crystal & symmetry & functional & result \\
\hline
K2 O3 Ru1 & Cmcm, No. 63 & DFT-r2SCAN & density 3.80 g/cm³; cohesive energy 4.12 eV/atom \\
LaMnN2 & Pmmn & DFT-r2SCAN & density 6.86 g/cm³; energy above competing phases -43 meV/atom; cohesive energy 5.33 eV/atom \\